First-principles data

At the vdW-DF3-opt2 level, HfTe$_5$ (Cmcm, no. 63) shows a net magnetization of 0.00 Bohr magnetons per atom. According to r²SCAN, ThGeO4 (I41/amd) has a density of 7.09 g cm⁻³, an E$_{hull}$ (compound itself excluded from the hull) of -9 meV per atom and an E$_{coh}$ per atom of 6.55 eV per atom. Measurements on it find a density of 7.08 g/cm³ (zircon (β), directly measured density). According to r²SCAN, Cu$_{\mathrm{i}}$ in Gd$_3$Al$_5$O$_{12}$ (Ia$\bar{3}$d, no. 230) (remark: with the framework broken) has a binding energy of an extra copper atom to the host lattice of -5.93 eV. According to DD-r2SCANH, tetragonal γ-LiAlO$_2$ has a DD-r2SCANH minimum direct gap minus fundamental gap of 0.00 eV. At the HSE06 level, Li6Be3(BO3)4 (P-1) shows a calculated direct band gap of 7.64 eV. According to r²SCAN, W15IrC16 (Fmm2) has a shear modulus G of 294 GPa and a Young's modulus of elasticity of 709 GPa. According to r²SCAN, Mn$_5$Ga$_2$Al(100) (I4/mmm, no. 139) has a WF of 4.47 eV. At the r2SCAN+rVV10 level, Ga$_2$SiTe (P$\bar{3}$m1, no. 164) shows a cell volume per atom of 26.1 Å³/atom. At the PBEsol level, ThAl$_3$ (P6$_3$/mmc, no. 194) shows a density of 6.26 g cm⁻³, an E$_{hull}$ (compound itself excluded from the hull) of -36 meV per atom and a DOS at the Fermi level of 0.60 per eV per atom. When it is measured, the density is 6.141 g/cm³ (X-ray density). At the HSE06 level, TlCuZrTe3 (Cmcm) shows a calculated direct band gap of 0.39 eV and a calculated band gap with SOC of 0.08 eV. According to r2SCAN+rVV10, Cs$_2$WO$_4$ (C2/m, no. 12) has a net magnetization of 0.00 Bohr magnetons per atom. According to G0W0 from r2SCAN, S$_2$I$_2$O$_{11}$ (P2$_1$/c, no. 14) has a calculated direct–fundamental quasiparticle gap difference (G₀W₀, electron–hole interaction neglected) of 0.02 eV.